crystal  experiment  functional  remark  result
Mg on 4H-SiC(0001)  Mg on SiC (6H): Schottky barrier for electrons = 0.3 eV ((0001) face, n-type, Si-face, as-deposited contact)  r²SCAN with HSE06 band edges  this method failed its lab check  electron barrier height 1.01 eV; hole barrier height 2.13 eV
cubic TiC(100) on TiO2(100) [P4_2/mnm]  -  r²SCAN+rVV10  this method failed a lab check: work of separation  W_sep 1.10 J/m^2
cubic K2Pt(111) on trigonal Rb2PtC2(11-20)  -  r²SCAN+rVV10  -  W_sep 0.49 J/m^2; minimum interfacial distance 3.03 Å; interfacial dipole energy -0.23 eV
a-B0.9Hf0.1O1.55/GaN interface  -  r²SCAN with hybrid band edges  a learned potential made the glass; this method failed a lab check: barrier for electrons  electron tunneling barrier 4.372 eV